{"formula": "ZrTaMn", "sg": "Imma, #74", "case": "ε_biax = -1% in the (010) plane", "xc": "GGA-PBE", "maximum first-shell bond length around manganese [Å]": 3.235, "strain perpendicular to the (010) plane [%]": 0.945}
{"formula": "thortveitite-type Mn2P2O7", "case": "ε_biax = -0.5% in the (100) plane", "xc": "DFT-LDA", "maximum first-shell bond length around manganese [Å]": 2.248, "strain perpendicular to the (100) plane [%]": 0.419}
{"formula": "NbMnB4", "sg": "Pmmm, #47", "case": "uniaxially strained by +3% along [010]", "xc": "GGA-PBEsol", "maximum first-shell bond length around manganese [Å]": 2.377, "average transverse strain [%]": -0.489}
{"formula": "MnZnS2", "sg": "Cm", "case": "+0.5% biaxial strain in the (001) plane", "xc": "GGA-PBE", "maximum first-shell bond length around manganese [Å]": 2.413, "strain perpendicular to the (001) plane [%]": -0.373}
{"formula": "MnNi", "sg": "Amm2, #38", "case": "uniaxially strained by +2% along [010]", "xc": "GGA-PBEsol", "maximum first-shell bond length around manganese [Å]": 2.558, "average transverse strain [%]": -0.487}
{"formula": "monoclinic MnSb2S4", "case": "ε_biax = +0.75% in the (001) plane", "xc": "r2SCAN+rVV10", "maximum first-shell bond length around manganese [Å]": 2.642, "strain perpendicular to the (001) plane [%]": -0.925}
{"formula": "Rb2MnSe2", "sg": "Ibam, #72", "case": "ε_biax = +1.2% in the (100) plane", "xc": "GGA-PBE", "maximum first-shell bond length around manganese [Å]": 2.581, "strain perpendicular to the (100) plane [%]": -1.141}
{"formula": "VMnB4", "sg": "Pmmm, #47", "case": "ε_biax = +2.4% in the (100) plane", "xc": "GGA-PBE", "maximum first-shell bond length around manganese [Å]": 2.336, "strain perpendicular to the (100) plane [%]": -0.863}
{"formula": "Mn2AlSb", "sg": "P2_1, #4", "case": "ε_biax = -1.6% in the (100) plane", "xc": "GGA-PBE", "maximum first-shell bond length around manganese [Å]": 3.083, "strain perpendicular to the (100) plane [%]": 1.339}
{"formula": "MnFePtPd", "sg": "Cmmm, #65", "case": "ε_biax = +2% in the (001) plane", "xc": "GGA-PBEsol", "maximum first-shell bond length around manganese [Å]": 2.757, "strain perpendicular to the (001) plane [%]": -1.126}
{"formula": "MnCoB8", "sg": "P2/m", "case": "-1.5% biaxial strain in the (001) plane", "xc": "GGA-PBE", "maximum first-shell bond length around manganese [Å]": 2.232, "strain perpendicular to the (001) plane [%]": 0.796}
{"formula": "LaMnSi2", "sg": "Cmcm", "case": "-2% biaxial strain in the (010) plane", "xc": "GGA-PBEsol", "maximum first-shell bond length around manganese [Å]": 2.360, "strain perpendicular to the (010) plane [%]": 1.689}
{"formula": "MnFe2CoNi8", "sg": "C2/m, #12", "case": "uniaxially strained by +2% along [100]", "xc": "GGA-PBE", "maximum first-shell bond length around manganese [Å]": 2.548, "average transverse strain [%]": -0.502}
{"formula": "MnFeNi2P2", "sg": "Pmn2_1, #31", "case": "ε_biax = +1% in the (001) plane", "xc": "GGA-PBEsol", "maximum first-shell bond length around manganese [Å]": 2.366, "strain perpendicular to the (001) plane [%]": -0.830}
{"formula": "Mn2Fe3", "sg": "Fmmm", "xc": "GGA-PBEsol", "maximum first-shell bond length around manganese [Å]": 2.425}
{"formula": "monoclinic MnV2O6", "case": "ε_biax = -2% in the (010) plane", "xc": "GGA-PBEsol", "maximum first-shell bond length around manganese [Å]": 2.179, "strain perpendicular to the (010) plane [%]": 1.318}
{"formula": "Mn2IrCu", "sg": "Pmmm", "case": "+2.4% uniaxial strain along [100]", "xc": "GGA-PBE", "maximum first-shell bond length around manganese [Å]": 2.790, "average transverse strain [%]": -0.523}
{"formula": "MnCu2", "sg": "Pnma, #62", "case": "uniaxially strained by +1.5% along [100]", "xc": "GGA-PBE", "maximum first-shell bond length around manganese [Å]": 2.663, "average transverse strain [%]": -0.502}
{"formula": "MnBi2Se4", "sg": "C2/m, #12", "case": "ε_biax = -1% in the (001) plane", "xc": "GGA-PBEsol", "maximum first-shell bond length around manganese [Å]": 2.699, "strain perpendicular to the (001) plane [%]": 1.056}
{"formula": "CdMnTe2", "sg": "Cm, #8", "case": "uniaxially strained by +1.2% along [010]", "xc": "GGA-PBEsol", "maximum first-shell bond length around manganese [Å]": 2.711, "average transverse strain [%]": -0.444}
{"formula": "Y4MnCuTi2O12", "sg": "P-1, #2", "xc": "GGA-PBE", "maximum first-shell bond length around manganese [Å]": 2.274}
{"formula": "MnFeNi", "sg": "Imm2, #44", "case": "ε_biax = +1.2% in the (001) plane", "xc": "GGA-PBEsol", "remark": "doubtful", "maximum first-shell bond length around manganese [Å]": 2.462, "strain perpendicular to the (001) plane [%]": -0.764}
{"formula": "MnI2", "sg": "C2/m", "case": "+1.6% uniaxial strain along [010]", "xc": "rev-vdW-DF2", "maximum first-shell bond length around manganese [Å]": 2.891, "average transverse strain [%]": -0.417}
{"formula": "MnFeNi2", "sg": "Cmmm", "case": "+1.2% biaxial strain in the (100) plane", "xc": "GGA-PBEsol", "maximum first-shell bond length around manganese [Å]": 2.507, "strain perpendicular to the (100) plane [%]": -0.654}